Calculated properties

Cs2AgCuBr3Cl3 (Fmm2) was studied in r2SCAN, where its calculated density equals 4.366 g/cm³, its average nearest-neighbor distance ⟨dNN⟩ equals 2.618 angstrom, its cell parameter a equals 10.38 angstrom, its b equals 10.97 angstrom, its length of lattice vector c equals 10.47 angstrom and its average distance between each Br atom and its closest neighbour equals 2.391 angstrom.

Within r2SCAN, NiRh3Al8 (Pm-3m) is found to have a calculated density of 5.013 g/cm³, an average nearest-neighbor distance ⟨dNN⟩ of 2.473 angstrom, a cell parameter a of 5.781 angstrom, an average distance from Rh to its 8 nearest neighbors of 2.519 angstrom and an average distance from Ni to its 8 nearest neighbors of 2.458 angstrom.

MgCd3Ga5 (Fmm2) was studied in PBEsol, where its calculated density equals 6.841 g/cm³, its average nearest-neighbor distance ⟨dNN⟩ equals 2.949 angstrom, its cell parameter a equals 4.212 angstrom, its b equals 12.78 angstrom, its length of lattice vector c equals 12.81 angstrom and its average distance from Cd to its 12 nearest neighbors equals 3.016 angstrom.

Ta2W2S3Se5 (Cm) was studied in r2SCAN+D3(BJ), where its calculated density equals 8.287 g/cm³, its average nearest-neighbor distance ⟨dNN⟩ equals 2.482 angstrom, its cell parameter a equals 26.07 angstrom, its b equals 3.327 angstrom, its length of lattice vector c equals 5.774 angstrom and its cell angle beta (conventional cell) equals 102.4 deg.

GaAlBAs2P (C2) was studied in HSE06, where its calculated density equals 4.269 g/cm³, its average nearest-neighbor distance ⟨dNN⟩ equals 2.243 angstrom, its cell parameter a equals 5.243 angstrom, its b equals 16.34 angstrom, its length of lattice vector c equals 5.236 angstrom and its cell angle beta (conventional cell) equals 90.25 deg.

Within PBEsol, ordered ZnTe0.6Se0.4 (C2) is found to have a calculated density of 5.637 g/cm³, an average nearest-neighbor distance ⟨dNN⟩ of 2.501 angstrom, a cell parameter a of 13.16 angstrom, a b of 5.892 angstrom, a length of lattice vector c of 9.314 angstrom and a cell angle beta (conventional cell) of 135.0 deg.

Zr4TiAl3 (Fmmm) was studied in r2SCAN, where its calculated density equals 5.215 g/cm³, its average nearest-neighbor distance ⟨dNN⟩ equals 2.943 angstrom, its cell parameter a equals 6.299 angstrom, its b equals 7.848 angstrom, its length of lattice vector c equals 12.72 angstrom and its average distance from Ti to its 12 nearest neighbors equals 3.036 angstrom.

Within HSE06, FrKScAgCl6 (F-43m) is found to have a calculated density of 3.600 g/cm³, an average nearest-neighbor distance ⟨dNN⟩ of 2.764 angstrom, a cell parameter a of 10.50 angstrom, an average distance from Fr to its 12 nearest neighbors of 3.715 angstrom and an average distance from K to its 12 nearest neighbors of 3.715 angstrom.

Within r2SCAN, Pd3CuAu4 (Cmmm) is found to have a calculated density of 15.33 g/cm³, an average nearest-neighbor distance ⟨dNN⟩ of 2.783 angstrom, a cell parameter a of 7.830 angstrom, a b of 8.067 angstrom, a length of lattice vector c of 4.015 angstrom and an average distance from Cu to its 12 nearest neighbors of 2.805 angstrom.

Within HSE06, Ag2SiSTe2 (Cmc2_1) is found to have a calculated density of 5.422 g/cm³, an average nearest-neighbor distance ⟨dNN⟩ of 2.429 angstrom, a cell parameter a of 13.24 angstrom, a b of 7.423 angstrom, a length of lattice vector c of 6.619 angstrom and an average distance from Si to its 4 nearest neighbors of 2.356 angstrom.

Within r2SCAN, Rb3K5Pd4S4Se4 (P1) is found to have a calculated density of 4.122 g/cm³, an average nearest-neighbor distance ⟨dNN⟩ of 2.778 angstrom, a cell parameter a of 8.248 angstrom, a b of 8.252 angstrom, a length of lattice vector c of 8.277 angstrom and an average distance from Rb to its 11 nearest neighbors of 3.512 angstrom.

HfZrTiNi4As2P2 (Pm) was studied in r2SCAN, where its calculated density equals 7.882 g/cm³, its average nearest-neighbor distance ⟨dNN⟩ equals 2.390 angstrom, its cell parameter a equals 6.173 angstrom, its b equals 3.693 angstrom, its length of lattice vector c equals 7.064 angstrom and its cell angle beta (conventional cell) equals 90.85 deg.

Ti6Nb3Fe2Co (Cmmm) was studied in PBEsol, where its calculated density equals 6.914 g/cm³, its average nearest-neighbor distance ⟨dNN⟩ equals 2.610 angstrom, its cell parameter a equals 4.207 angstrom, its b equals 12.55 angstrom, its length of lattice vector c equals 6.699 angstrom and its average distance from Co to its 8 nearest neighbors equals 2.553 angstrom.

Pt2AuCu2Pd3 (C2/m) was studied in r2SCAN, where its calculated density equals 14.64 g/cm³, its average nearest-neighbor distance ⟨dNN⟩ equals 2.726 angstrom, its cell parameter a equals 7.735 angstrom, its b equals 7.775 angstrom, its length of lattice vector c equals 5.452 angstrom and its cell angle beta (conventional cell) equals 134.4 deg.

Within r2SCAN, Ti3RhCo4Ir4 (P2/m) is found to have a calculated density of 12.95 g/cm³, a b of 3.770 angstrom, a cell angle beta (conventional cell) of 107.6 deg and an average distance from Ir to its 12 nearest neighbors of 2.672 angstrom.

La3YBi3Sb (Amm2) was studied in r2SCAN, where its calculated density equals 7.409 g/cm³, its average nearest-neighbor distance ⟨dNN⟩ equals 3.239 angstrom, its cell parameter a equals 4.635 angstrom, its b equals 13.09 angstrom, its length of lattice vector c equals 9.265 angstrom and its average distance from Sb to its 6 nearest neighbors equals 3.257 angstrom.